the gas-phase oxidative addition Rh(EtCp) + CH4 → RhH(EtCp)(CH3) | transition-state theory with Eckart tunneling on CCSD(T)//ωB97X-D3(BJ) (remark: the same calculation in ωB97M-V missed its lab check on rates; needs a change of spin, so may be far slower; may be far slower at low pressure; a path in another spin may be far faster; its basis overbinds saddles with such heavy atoms, so the barrier is probably too low) | log10 of the singlet-channel high-pressure limiting rate coefficient in cm³ molecule⁻¹ s⁻¹ at 100 °C -10.9 | log10 of the singlet-channel high-pressure limiting rate coefficient in cm³ molecule⁻¹ s⁻¹ at 200 °C -11.4 | log10 of the singlet-channel high-pressure limiting rate coefficient in cm³ molecule⁻¹ s⁻¹ at 300 °C -11.7 | log10 of the singlet-channel high-pressure limiting rate coefficient in cm³ molecule⁻¹ s⁻¹ at 400 °C -11.9
wurtzite AlN with Mg on 8.33% of the cation sites and Hf on 8.33% of the cation sites, (0001) film at -1% biaxial strain, one quasi-random Al40Mg4Hf4N48 cell, lowest unconstrained path found for polarization reversal in 48 formula units | HSE06 on r²SCAN+rVV10 geometries | computed energy gap (at the transition state) 3.53 eV
Al3InP4 (space group P-43m, no. 215), Pt_In, alloy with ordered site occupancies | DFT-r2SCAN (remark: this charge state isn't settled) | nearest-neighbour Pt–P distance, charge state +1 2.34 Å | displacement of Pt from the lattice site in charge state +1 0.13 Å | nearest-neighbour Pt–P distance, charge state 0 2.38 Å | displacement of Pt from the lattice site in charge state 0 0.00 Å | nearest-neighbour Pt–P distance, charge state -1 2.36 Å | displacement of Pt from the lattice site in charge state -1 0.15 Å
GaN, Pt_i, charge +3, spin 1/2, about C1 symmetry, nucleus: Ga with 4 N at 1.89 to 1.99 Å and 1 Ga at 2.73 Å, 3.94 Å from the atom with the most spin | PBEsol on HSE06 geometries (remark: this charge is never the stable one) | spin density integrated over the atom's Voronoi cell 0.015 electrons
reaction of WH3Cl2 with H2 to form WH4Cl and HCl in the gas phase | r²SCAN-D4//ωB97X-D3(BJ) (remark: the same calculation in ωB97M-V missed its lab check on transition metals' reaction enthalpies; strong spin-orbit coupling is left out) | ΔH of reaction at 298 K 148.3 kJ mol⁻¹
3C-SiC:S (F-43m, [S] = 3.0×10²¹ cm⁻³, 6.25% of Si sites), non-SOC calculation, ordered array of charge-neutral dopants, undoped r2SCAN cell parameters, dopant point group 3m | LAK on r²SCAN geometries (remark: not checked against measurements; another form is close in energy, and other methods may prefer it; one dopant per cell can't show mixed charge states) | number of free carriers each dopant contributes to the host bands 0.00
HfZrO4 (space group Pc), Ta on Hf's site, polar orthorhombic phase, Hf and Zr in alternate (001) planes, charge 0, spin 1/2, about C1 symmetry, nucleus: Zr with 7 O at 2.04 to 2.26 Å, 3.92 Å from the atom with the most spin | DFT-HSE06 (remark: hardly checked against measurements for such a metal; the isotropic part lacks core polarization) | anisotropic component (A∥ − A_iso)/2 of the ⁹¹Zr hyperfine tensor -0.74 MHz
rutile (O2Ti), Ru_Ti, μ_tot(q = +1) = 3 μB, μ_tot(q = 0) = 2 μB, q = +1 in a metastable atomic configuration | DFT-HSE06 (remark: depends on the cell's size; such barriers missed their lab check, and real ones can be far lower) | electron capture barrier from Marcus theory (initial charge state +1) 0.29 eV